{"compound": "H2Se adsorbed on Ru(0001), with a full layer of H in fcc hollows", "system": "coverage 0.99 per nm², intact", "method": "r²SCAN+rVV10", "shortest nonbonded distance from adsorbate Se to surface Ru [Å]": 4.04, "largest change in Se-H bond length on adsorption [Å]": 0.005}